First-principles data

Al₂Cu₂TeS₃ (C2, monoclinic) was studied in TASK, where its calculated offset of the lowest direct gap above the band gap from the TASK meta-GGA equals 0.00 eV.

Heusler MnNi₂Si was studied in r²SCAN, where its calculated density equals 7.33 g/cm^3, its energy above the convex hull of competing phases equals 74 meV per atom, its E_coh per atom equals 4.74 eV/atom and its N(E_F) equals 0.50 per eV per atom.

Within r2SCAN+U, Ga₄Cu₃NdO₁₂ (Im-3, cubic) (remark: 4f levels left out) is found to have a calculated band gap of 1.70 eV.

Within r2SCAN+rVV10, Bi₃Ba₇O₂ (I4/mmm, tetragonal) is found to have a smallest principal value of the plasma frequency tensor of 1.14 eV, an intraband plasma frequency maximised over crystal directions of 2.03 eV, an a-axis plasma energy ħω_p of 2.03 eV, a plasma frequency ω_p along b of 2.03 eV, a plasma frequency along the c axis of 1.14 eV and a root-mean-square Fermi speed ⟨v_F²⟩^(1/2) of 3.26 10⁵ m/s.

Within Boltzmann equation in r2SCAN, with Al's mass set to 63.5, CuAlTe2 (I-42d) (temperature: 300, mass of: Al, mass: 63.5) is found to have an average lattice thermal conductivity at room temperature (BTE, r2SCAN) with the atomic mass of one element changed of 10.81 W/mK, a maximum directional κ_L at room temperature from the r2SCAN phonon Boltzmann transport equation with one element's mass modified of 10.83 W/mK, a lattice thermal conductivity along the least conductive direction at room temperature (BTE, r2SCAN, one element's atomic mass modified) of 10.80 W/mK, a r2SCAN-BTE phonon thermal conductivity anisotropy factor (highest/lowest direction) at room temperature after changing the atomic mass of one element of 1.00, a κ_lat (avg., isotopically pure, 300 K, r2SCAN-BTE, mass of one element modified) of 11.00 W/mK and a r²SCAN BTE mode-averaged phonon linewidth normalized by frequency at room temperature with mass substitution on one element of 1.00 %.

Within r2SCAN+rVV10, the (130) surface plane of HgLiI₃ (Cmc2₁, orthorhombic) (remark: perhaps lowered by a distortion) is found to have a surface energy γ of 0.21 J/m2.

In₂Mg₂Se₅ (P-3m1, trigonal) (carriers: holes, per-atom: 0.1) was studied in GGA-PBEsol, where its superconducting critical temperature T_c at a hole concentration of 0.1 per atom equals 4.2 K, its superconducting critical temperature T_c at a hole doping of 0.1 per atom (anisotropic theory) equals 4.4 K, its EPC constant λ for p-type doping of 0.1 holes/atom equals 1.14 and its Allen–Dynes logarithmic average frequency (0.1 holes/atom) equals 4.4 meV.

NaCaSiO₄H (P2₁, monoclinic) was studied in r2SCANh, where its calculated direct band gap equals 6.12 eV, its calculated density equals 2.81 g/cm^3 and its energy above the convex hull of competing phases equals -8 meV per atom.